DFT results

With PBEsol ΔSCF on r2SCAN+rVV10 geometries, we obtain for a Cl atom (in ClIn; bonded to In) of reacted InCl3 (split into ClIn (on Cu) and 2 × Cl (on Cu)) on bare (111)-oriented copper surface (adsorbed at an areal density of 1.14/nm²) (remark: its lab check passed, but had no case like this; other products may be lower; a charge-transfer final state, so the main line may lie higher) a Cl 2p3/2 BE (vs. EF, one-point calibration to experiment) of 198.12 eV. Calculations on an O atom (neighbours Zn at 1.98 Å (which has 4 O), Zn at 2.02 Å (3 O), Zn at 2.02 Å (4 O), In at 2.17 Å (6 O); 2.92 Å from the defect) at an O vacancy (charge +1; the missing O was bonded to 1 In and 2 Zn; nearest metals Zn at 1.7 Å, Zn at 2.0 Å, In at 2.4 Å, In at 3.4 Å and Zn at 3.6 Å) in amorphous oxide of In and Zn in the atomic ratio 1:1 with HSE06 on r2SCAN geometries (remark: a learned potential made the glass; the structure isn't a minimum in HSE06; it may ionize in a larger cell; this form is never the stable one in HSE06) yield a local s spin magnetization inside the PAW sphere of 0.004 electrons and a p-orbital spin population in the atom's PAW sphere of 0.026 electrons. Calculations on D022-TiGa₃ (structure optimized with r2SCAN) with r2SCAN + Boltzmann transport with a constant mean free path (remark: not checked against measurements) yield a transverse ordinary magnetoresistance Δρ/ρ0 (three-axis mean, B × mean free path = 100 T·nm) of 0.53 %, a transverse ordinary magnetoresistance Δρ/ρ0 (three-axis mean, B × mean free path = 1000 T·nm) of 22 %, a longitudinal orbital MR ratio [ρ(B) − ρ(0)]/ρ(0) at Bℓ = 100 T nm, three-axis mean of 0.23 % and a longitudinal orbital MR ratio [ρ(B) − ρ(0)]/ρ(0) at Bℓ = 1000 T nm, three-axis mean of 9.0 %. With DFT (r2SCAN), we obtain for substitutional Cu at the Rh site of the Σ5 (310)[001] symmetric tilt grain boundary in CsCl-type RhAl (solute concentration at the boundary of 1 atom/0.84 nm²) (remark: not checked against measurements) a Rice-Wang embrittlement energy per solute atom, signed negative for embrittlers and positive for cohesion enhancers, solute at its lowest-energy site on either fracture surface of -0.11 eV, an areal change in separation energy caused by the solute, for the most favorable site on either fracture surface of -0.02 J/m^2 and a fracture-surface segregation energy, lowest over the sites of both surfaces, relative to substitutional solute in bulk RhAl (negative = attractive) of -1.20 eV. Calculations on ideal flat Al-terminated Al₅Mo(10-11) surface of the R-3c phase, free of adsorbates (cut with its top layer 0.32 Å above the next (Al) layer, termination variant 1, primitive surface cell) with r2SCAN + Boltzmann transport (remark: this method missed its lab check on pure metals) yield a 1 - p (0 for a specular surface) of 0.906, a direction-averaged (ρ − ρ_bulk)·d per surface of a thick film of 36.99 μΩ cm nm, a (ρ_film − ρ0)·t/2 for a thick film with two identical surfaces, j ∥ [1-210] of 34.34 μΩ cm nm, a (ρ_film − ρ0)·t/2 for a thick film with two identical surfaces, j ∥ [10-1-2] of 39.61 μΩ cm nm, a non-specularity 1 − p of electron scattering, unrelaxed geometry (0 if specular) of 0.800 and an excess resistivity × film thickness per surface, thick-film limit, assuming completely diffuse surface scattering of 40.81 μΩ cm nm. With HSE06 ΔSCF on r2SCAN geometries, we obtain for a substitutional Ge atom paired with a substitutional N atom (GeSi–NSi) in diamond cubic silicon in Fd-3m (charge -1, atom: Ge with 3 Si at 2.38 to 2.39 Å and 1 N at 3.02 Å, part of the defect) (remark: such values missed their lab check; one k-point can split like atoms by about 0.3 eV) a Ge 2p XPS chemical shift vs. Ge on the Si site (q = 0) of -1.29 eV. Calculations on a substitutional Cr impurity at the Al site (CrAl) in α-alumina (charge 0, spin 3/2, about C3 symmetry, nucleus: Al with 6 O at 1.85 to 1.97 Å, 2.8 Å from the atom with the most spin, mean of 3 alike) with hybrid DFT (HSE06) yield an e²qQ/h of ²⁷Al of 1.62 MHz, a quadrupole asymmetry parameter of 0.68, an atomic spin population (Voronoi partitioning) of 0.002 electrons and an integrated s spin density inside the atomic PAW sphere of 0.001 electrons. Calculations on the (113) surface of CoSi2 (fluorite structure, unreconstructed, terrace ending in a whole Si-Co-Si layer, vicinal to (111), third lowest-energy edge termination in PBEsol at midway chemical potentials, whose least coordinated atom is Co with 4 neighbours, with 1 fewer Si atom per period than the crystal and its terraces would have) with r2SCAN+rVV10 on rescaled PBEsol geometries (remark: not checked against measurements) yield a work function of 4.2 eV. Calculations on the reaction Ta(CH3)* → Ta* + CH3* on N-terminated ε-TaN(10-11) with harmonic transition-state theory on optB88-vdW//rev-vdW-DF2 (remark: the same calculation in rev-vdW-DF2 missed its lab check on barriers) yield a log10(kf/s⁻¹) at 200 °C of 1.2, a log10(kf/s⁻¹) at 300 °C of 3.0, a log10(kf/s⁻¹) at 400 °C of 4.3 and a log10 of the backward rate constant in site⁻¹ s⁻¹ at 300 °C and unit coverages of 7.5. With r2SCAN-D4//ωB97X-D3(BJ), we obtain for the gas-phase dissociative electron attachment e⁻ + AlMe2Et → AlMeEt⁻ + CH3 (remark: not checked against measurements) a thermochemical threshold Eth(0 K) of 2.46 eV. With ωB97M-V//ωB97X-D3(BJ), we obtain for gaseous GaMe2(O2CH) (name: (formato)dimethylgallium) an energy change of the cation on relaxation from the neutral geometry of -0.88 eV. With HSE06+rVV10 on r2SCAN+rVV10 geometries, we obtain for lone lithium adatom on suspended monolayer 1H-MoSe₂ with one Mo vacancy and its entire first Se coordination shell of six atoms also vacant (remark: not checked against measurements; the top is a crossing of two electronic states; the empty opening is metastable; assumes that the spin changes freely; leaving the opening costs more; this method shows no barrier at that structure) a trans-sheet penetration energy barrier measured from the as-landed position of -0.14 eV. With r2SCAN+rVV10//rev-vdW-DF2, we obtain for an adlayer of atomic B on Ir(211) (1.09 nm² cell) (remark: at best metastable in rev-vdW-DF2; lies above a mixture of thinner and denser layers in rev-vdW-DF2) an E_form per adsorbate (mean, 7.3 nm⁻², reference states BH₃(g), H₂(g)) of -1.74 eV. Calculations on an isolated pair of neutral As and W atoms (lowest electronic state found, relative to the separate atoms) with scalar-relativistic PBE0 (remark: not checked against measurements) yield a two-body interaction energy at 0.8 Å separation of 487.6 eV and a two-body interaction energy at 0.9 Å separation of 298.1 eV. With HSE06-D3//r2SCAN+rVV10, we obtain for ZnEt2 adsorbed on chlorinated monoclinic HfO2(-111), with 2.3 terminal Cl and 6.9 bridging Cl per nm² (coverage 0.76 per nm², intact) (remark: not checked against measurements) an adsorbate binding energy Eb (more negative = stronger binding) of -0.68 eV. With DFT (r2SCAN), we obtain for decohesion at a (10-10) layer of interstitial hydrogen atoms in silicon nitride in P6₃/m (β-Si₃N₄ prototype, Γ_H = 4.53 nm⁻² or 1 per primitive cell of the fracture plane, cell charge q = 0, fracture through the 1.24 Å interlayer gap, two Si-terminated faces) a maximum atomic moment m_max at a rigid cleavage opening of 2.2 Å of 0.26 Bohr magnetons and a maximum local magnetic moment at large rigid separation of 0.27 Bohr magnetons. Calculations on a free-standing (011) film of 7 cation layers cut from non-polar orthorhombic (Pbcn) ZrO2 (indexed on a 5.0 × 5.6 × 5.2 Å cell, bare) with PBEsol on r2SCAN+rVV10 geometries (remark: not checked against measurements) yield a parent-crystal ΔE vs. bulk monoclinic (P21/c) of 159.5 meV per cation. With DFT (PBEsol), we obtain for a (100) superlattice of rutile TiO2 and HfO2 (1 and 3 cation planes in turn, stress-free, space group P2, the ideal rutile cell's axes) (remark: the same calculation in r2SCAN+rVV10 missed its lab check; undoped rutile TiO2 comes out much too soft) a soft-mode frequency along the a axis of 191 1/cm, a frequency of the soft mode polarized along b of 191 1/cm, a soft-mode wavenumber along c of 152 1/cm, a relative contribution of the soft mode to the lattice dielectric constant along a of 0.25, a soft-mode fraction of the ionic dielectric constant along b of 0.34 and a fraction of the c-axis ionic permittivity due to the soft mode of 0.10. Calculations on a Ga atom (bonded to 4 O; 3.98 Å from the defect) at interstitial H (charge -1; as a hydroxyl; nearest metals Zn at 2.4 Å, Zn at 2.4 Å, Ga at 2.7 Å, In at 3.0 Å and Zn at 3.4 Å) in low-density a-InGaZnO₄ model with ρ = 5.24 g·cm⁻³ with DFT (r2SCAN) (remark: not checked against measurements; a learned potential made the glass; metals trap two of the electrons, and in HSE06 such forms are almost never as stable as charge +1; includes a lasting rearrangement of the glass; without the cell's charged background, about 0.2 eV higher per unit of positive charge; with the core hole its sign may differ) yield an initial-state ΔBE(Ga 1s) vs. the Ga mean in the defect-free film of -0.41 eV and an initial-state Ga 1s core-level shift (CLS) from the same atom's binding energy in the pristine structure of -0.02 eV. With rev-vdW-DF2//r2SCAN+rVV10, we obtain for the reaction H(surface) + HF(g) → F(surface) + H2(g) on 4H-SiC(0001), with one H on each top Si atom, after replacing 1.0 H per nm² by F (0.98 nm^2 surface supercell) (remark: r2SCAN+rVV10 missed its lab check on metals; on the hexagonally stacked one of this polytype's two terraces) a mean differential reaction energy over the range from zero to this coverage of -1.29 eV. With ωB97M-V//ωB97X-D3(BJ), we obtain for the gas-phase dissociative ionization e⁻ + GaH3(NCMe) → GaH2(NCMe) + H⁺ + 2 e⁻ (NCMe: acetonitrile) (remark: not checked against measurements) a thermochemical threshold Eth(0 K) of 16.95 eV. With RPBE//rev-vdW-DF2, we obtain for the fragmentation of surface-bound SiF₂N(CH₃)₂ into surface-bound N(CH₃)₂ and SiF₂ on the silicon-terminated (10-11) face of MoSi₂ in its hexagonal form a forward barrier Ea,fwd, referenced to the adsorbed reactant of 0.69 eV. With rev-vdW-DF2, we obtain for Ge in place of one Mo atom 5.2 Å below the Mo(111) surface (remark: this method missed its lab check on pure metals) a Ge-for-Mo substitution energy vs. solid germanium and molybdenum of 0.42 eV. Calculations on the gas-phase reaction TiBr4 → TiBr3 + Br with r2SCAN+rVV10//PBE0-D3(BJ) (remark: not checked against measurements) yield a ΔH_298K of reaction of 341.6 kJ mol⁻¹.